DFT results

According to r²SCAN+rVV10, Bi2CaBr2 (R-3m) has a volume per atom of 35.8 Å³ per atom.

At the r2SCAN meta-GGA level, Al2ZnAs4 (Pna21) shows a volume per atom of 23.2 Å³ per atom.